At the PBEsol level, CsSbP2O8 in No. 147 (+1.6% uniaxial strain along [0001], other dimensions held) (remark: without LO-TO splitting) shows a top zone-centre optical mode of 1217 1/cm. According to PBE, CoIr in No. 166 (-2.25% biaxial strain in the (0001) plane, other dimensions held) (remark: not the ground state) has a N(E) within ~0.2 eV of EF of 1.395 states/eV per atom, an average electron speed at the Fermi level of 3.890 10⁵ m/s, an electron spin polarization in an energy window around EF of -5.45 %, a largest single-site spin moment (m_max) of 1.412 μB, an elastic strain energy of 30.64 meV per atom and an average in-plane normal stress (+ tensile, − compressive) of -17.87 GPa. According to MACE-MPA-0+D3(BJ) (machine-learned potential), HfZrO4 in Pc (-1% uniaxial strain along [100]) has an average volume per atom of 11.8 Å³/atom. At the PBE level, an ultrathin sheet of ReTiSe4 shows a mean distance to the closest neighbouring atom of 2.527 Å, a thickness between the outermost atoms of 3.326 Å, an a of 3.342 Å, a lattice parameter b of 5.886 Å and a mean bond length between the Ti site and its 6 nearest neighbours of 2.561 Å. According to r2SCAN, HfTi7Si8 in Pm has an a of 8.241 Å, a lattice parameter b of 3.652 Å, a cell parameter along the c axis of 8.279 Å, a crystal density of 5.095 g/cm³, a mean distance to the closest neighbouring atom of 2.487 Å and a β angle of the conventional unit cell of 105.1 deg. According to PBE, gamma-CuBr in No. 216 (+2% biaxial strain in the (111) plane, other dimensions held) (remark: doubtful) has an average in-plane normal stress (+ tensile, − compressive) of 1.879 GPa. According to rev-vdW-DF2, CdSnN2 in R3m has a N(E) within ~0.2 eV of EF of 0.173 states/eV per atom and an average electron speed at the Fermi level of 1.915 10⁵ m/s. At the optB86b-vdW level, Sn2HfO6 in No. 164 (remark: doubtful: it includes the strain energy of another functional's geometry) shows a formation energy of -2.33 eV atom⁻¹. At the LDA level, Mo3W2 in No. 69 shows a N(E) within ~0.2 eV of EF of 0.551 states/eV per atom. According to PBEsol, BiCoAg2 in No. 225 (on the lattice of Ag2CoSn) (remark: doubtful) has a N(E) within ~0.2 eV of EF of 1.334 states/eV per atom, an average electron speed at the Fermi level of 1.934 10⁵ m/s and an electron spin polarization in an energy window around EF of -79.99 %. At the MACE-MPA-0 (machine-learned potential) level, Co2IrTa in No. 123 shows a formation energy of -0.39 eV atom⁻¹. Experiment gives KO3Br (R3m) a = 6.015, c = 8.142 Å (KBrO3 type) and a density of 3.27 g/cm³. At the PBE level, KO3Br in No. 160 shows an a of 6.049 Å, a crystal density of 2.987 g/cm³, a mean distance to the closest neighbouring atom of 1.930 Å, a minimum first-shell distance around Br of 1.691 Å and a maximum first-shell Br–neighbour separation r_max of 1.691 Å.